Within SCAN+rVV10, cubic Li₃PSe₄ (P4̄3m, cubic) is found to have an average volume per atom of 30 A^3/atom.
Within HISS+SOC, tetragonal As₄CdGeIn₂ (I4̄2m, tetragonal) is found to have an average volume per atom of 26 A^3/atom.
tetragonal CdCuPt₂ (P4mm, tetragonal) was studied in PET-OMAD-S (machine-learned potential), where its average volume per atom equals 15 A^3/atom.
Within DFT (r2SCAN), KAgZnS2 (P2/c) is found to have an average volume per atom of 24 A^3/atom.
AuAg (R-3m) was studied in BEEF-vdW, where its average volume per atom equals 19 A^3/atom.
trigonal GaHKP (P3m1, trigonal) was studied in PET-MAD-S 1.6 (machine-learned potential), where its average volume per atom equals 20 A^3/atom.
Li2Nb2Se3S (P3m1) (-1.5% uniaxial strain along [11-20]) was studied in DFT (r2SCAN), where its average volume per atom equals 17 A^3/atom.
tetragonal Nb₅Ta₂ (I4/mmm, tetragonal) was studied in vdW-DF, where its average volume per atom equals 19 A^3/atom.